DFT results

Task: estimate the HSE result for Nb2AlC (space group R3m).
Answer: density of states within about 0.2 eV of the Fermi level 0.322 states/eV per atom and mean Fermi velocity 5.931 10⁵ m/s

Q: What does rVV10 give for trigonal SbSCl (space group No. 156)?
A: The volume is 26.8 Å³ per atom.

Task: estimate the HISS result for tetragonal MgZrPd2 (space group No. 139).
Answer: density of states within about 0.4 eV of the Fermi level 0.501 states/eV per atom

Task: estimate the GGA-PBEsol result for tetragonal TaRuAl (space group No. 107).
Answer: resistivity at 300 K 33.4 μΩ cm

Task: estimate the GGA-PBEsol result for TaMoSi2C4 (space group P3m1) (at 4 GPa) (remark: without LO-TO splitting).
Answer: top optical phonon 780 cm⁻¹

Task: estimate the revTPSS result for Ag2CdGeS2Se2 (space group Fmm2).
Answer: computed smallest direct gap 0.299 eV

Q: What does PET-OMAD-S (machine-learned potential) give for tetragonal B4CO4 (space group No. 82) (at 2.5 gigapascals)?
A: The mean lattice thermal conductivity at 300 K is 143.6 W/(m K), the lattice thermal conductivity across the c axis at 300 K is 149.6 W/(m K), the lattice thermal conductivity along the c axis at 300 K is 131.7 W/(m K) and the mean lattice thermal conductivity at 300 K with a single isotope of each element is 153.0 W/(m K).

Q: What does HSE give for monoclinic Ga3AlSbAs3 (space group No. 6)?
A: The energy of formation is -0.41 eV per atom.

Task: estimate the optPBE-vdW result for cubic Ti2RhZn (space group No. 225).
Answer: density of states within about 0.2 eV of the Fermi level 1.166 states/eV per atom and mean Fermi velocity 2.296 10⁵ m/s

Task: estimate the HSE result for monoclinic In2AlSbAs2 (space group No. 8).
Answer: volume 28.5 Å³ per atom

Q: What does GGA-PBEsol give for rhombohedral Be3Zn2SeTe4 (space group No. 160) (-2.25% axial strain in the [11-20] direction)?
A: The energy relative to the unstrained cell is 3.386 meV/atom and the uniaxial stress, positive in tension is -2.104 GPa.

Q: What does PET-MAD-S 1.6 (machine-learned potential) give for Cr2N (space group P63/mmc) (remark: without LO-TO splitting)?
A: The top optical phonon is 587 cm⁻¹.

Q: What does GGA-PBEsol give for trigonal InGaPAs (space group No. 156) (ε_biax = -1.6% in the (10-10) plane) (remark: without LO-TO splitting)?
A: The top optical phonon is 364 cm⁻¹.

Q: What does GGA-PBEsol give for tetragonal In2GeTe (space group No. 122)?
A: The energy of formation is -0.10 eV per atom.

Q: What does HSE12s give for tetragonal SrFeN (space group No. 129)?
A: The net moment is 1.20 μB per atom.

Q: What does MACE-MPA-0 (machine-learned potential) give for YInCO (space group R-3m)?
A: The volume is 16.4 Å³ per atom.